Calculated properties

Within r²SCAN+U, Lu2Cu2O5 (Pna21) is found to have a net magnetic moment of 0.00 μB/atom.

Mn3Pt2Se8 (C2/m) was studied in r2SCAN meta-GGA, where its net magnetic moment equals 1.00 μB/atom.